Within r2SCAN, Ir-193 Moessbauer spectrometry of IrFeMg2O6 (R3) is found to have a quadrupolar splitting for Ir of 3.06 mm/s, an electric field gradient Vzz at Ir of 19.8 ×10²¹ V/m² and a quadrupole asymmetry parameter for iridium of 0.03.